Simulation summary

An In atom (with a share of the trapped electrons; neighbours O at 2.11, 2.14, 2.16 and 2.19 Å; nearest metal In at 2.85 Å; 4.11 Å from the defect) at interstitial H (charge -1; as a hydroxyl; nearest metals Ga at 2.2 Å, In at 2.6 Å, In at 2.6 Å, Zn at 2.9 Å and In at 3.4 Å) in a-InGaZnO4 model prepared by cooling at 270 K/ps was studied in LAK on r2SCAN geometries (remark: such values missed their lab check, which had only other elements; a learned potential made the glass; it may ionize in a larger cell; metals trap two of the electrons, and in HSE06 such forms are almost never as stable as charge +1), where its quadrupole coupling C_Q of ¹¹⁵In equals 176 MHz and its field-gradient asymmetry η equals 0.31.